{"compound": "W3Ge", "space_group": "Pm-3n", "method": "DFT (PBEsol)", "formation energy [eV per atom]": 0.12}
{"compound": "C2NbV", "space_group": "Pmmm, #47", "system": "superlattice period 3 + 3", "method": "DFT (PBEsol)", "formation energy [eV per atom]": -0.53}
{"compound": "NiPt2Zr3", "space_group": "P2_1/m, #11", "method": "DFT (LDA)", "remark": "doubtful: it includes the strain energy of another functional's geometry", "formation energy [eV per atom]": -0.88}
{"compound": "D022 Al3Ti", "space_group": "I4/mmm, #139", "measured": "formation enthalpy = -34 kcal/mol", "method": "DFT (r2SCAN)", "formation energy [eV per atom]": -0.44}